DFT results

| formula | case | theory | remark | result |
|---|---|---|---|---|
| low-density non-crystalline InGaZnO4 (mass density 5.24 g/cm³) | O atom (neighbours Zn at 1.84 Å (which has 3 O), Ga at 1.85 Å (4 O), Zn at 1.89 Å (3 O); 2.8 Å from the defect) at an O vacancy (charge +2; the missing O was bonded to 1 In and 3 Zn; nearest metals In at 2.2 Å, Zn at 2.3 Å, Zn at 2.4 Å, Zn at 2.5 Å and Ga at 3.6 Å) | DFT (r2SCAN) | such values missed their lab check; a learned potential made the glass; includes a lasting rearrangement of the glass | quadrupole coupling C_Q of ¹⁷O 5.16 MHz; field-gradient asymmetry η 0.47 |
| alpha-cristobalite SiO2 (101) surface carrying 4.9 × 10¹⁴ single silanols/cm² | band of the O-H stretch of hydrogen-bonded OH bonded to Si (the highest in wavenumber of 3 such; one mode per cell) at the reacting site after the step O-H* + Si(nPr)(OMe)3 → O-Si(nPr)(OMe)2* + MeOH, cell area 1.6 nm² | DFT-PBEsol | not checked against measurements; the product may have lower forms | infrared intensity (per cell, field normal to the surface) 9.2 km/mol |
| pristine Ru(0001) | HfCl4 adsorbed on a full inhibitor layer of bis(dimethylamino)dimethylsilane (bound by SiMe2(NMe2)2 → SiC6H17N2* + ½ H2; 1.9 per nm²), 1.57 nm² supercell | rev-vdW-DF2//r²SCAN+rVV10 | not checked against measurements | molecular adsorption energy (negative if bound) -0.63 eV |